Simulation summary

Calculations on LiCaPdF6 (space group P42nm) with r2SCAN yield a splitting between the top valence band and the next same-spin band of 0.00 eV and an absolute VBM↑–VBM↓ separation of 1.00 eV.

Calculations on GdZnPO (space group R-3m) with r2SCAN yield a splitting between the top valence band and the next same-spin band of 0.00 eV.

With r2SCAN+U+rVV10, we obtain for KMn2VCl8 (space group C2/m) a splitting between the top valence band and the next same-spin band of 0.00 eV.

Calculations on SrCoP2O7 (space group P2_1/c) with r2SCAN+U yield a splitting between the top valence band and the next same-spin band of 0.00 eV.

With r2SCAN, we obtain for SrGdAgS3 (space group C2/m) a splitting between the top valence band and the next same-spin band of 0.52 eV.

Calculations on Na3Y2MoO6 (space group C2/m) with r2SCAN+U yield a splitting between the top valence band and the next same-spin band of 0.00 eV.

Calculations on GaCr3TiSe8 (space group R3m) with r2SCAN yield a splitting between the top valence band and the next same-spin band of 0.00 eV.

Calculations on Co3Al2Si3O12 (space group Ia-3d) with r2SCAN+U yield a splitting between the top valence band and the next same-spin band of 0.32 eV.

With r2SCAN+rVV10, we obtain for PmGdO2I2 (space group P4mm) a splitting between the top valence band and the next same-spin band of 0.00 eV.

With r2SCAN+U, we obtain for BaSrCrO4 (space group P21/m) a splitting between the top valence band and the next same-spin band of 0.00 eV.

With r2SCAN+U+rVV10, we obtain for K2InTiBr6 (space group P-1) a splitting between the top valence band and the next same-spin band of 0.06 eV.

With r2SCAN+U, we obtain for PbBeCrF6 (space group P1) a splitting between the top valence band and the next same-spin band of 0.64 eV.

Calculations on Fe7(HPO4)4(PO4)2 (space group P-1) with r2SCAN+U yield a splitting between the top valence band and the next same-spin band of 0.05 eV and an absolute VBM↑–VBM↓ separation of 0.15 eV.

Calculations on MnNbO4 (space group Pm) with r2SCAN+U yield a splitting between the top valence band and the next same-spin band of 0.65 eV.

With r2SCAN+rVV10, we obtain for Cs2RuBr6 (space group I4/mmm) a splitting between the top valence band and the next same-spin band of 0.51 eV.

Calculations on FeV2O5 (space group Cmcm) with r2SCAN+U yield a splitting between the top valence band and the next same-spin band of 0.00 eV.

With r2SCAN+rVV10, we obtain for KCeI4 (space group C2/m) a splitting between the top valence band and the next same-spin band of 1.11 eV.

Calculations on Na2NpSbTe4 (space group P2/m) with r2SCAN+rVV10 yield a splitting between the top valence band and the next same-spin band of 0.19 eV.

Calculations on Gd2H2I3Cl (space group P3m1) with r2SCAN+rVV10 yield a splitting between the top valence band and the next same-spin band of 0.05 eV.

Calculations on CsRbNbF6 (space group P-31c) with r2SCAN yield a splitting between the top valence band and the next same-spin band of 0.00 eV.

Calculations on cubic SrTcO3 with r2SCAN yield a splitting between the top valence band and the next same-spin band of 0.00 eV.

With r2SCAN+U+rVV10, we obtain for TlMnAuCl6 (space group C2) a splitting between the top valence band and the next same-spin band of 0.08 eV.

With r2SCAN+rVV10, we obtain for C14H28MnN6O4S2 (space group P-1) a splitting between the top valence band and the next same-spin band of 0.18 eV and an absolute VBM↑–VBM↓ separation of 1.12 eV.

Calculations on K2CdNpS4 (space group P2/m) with r2SCAN+rVV10 yield a splitting between the top valence band and the next same-spin band of 0.18 eV.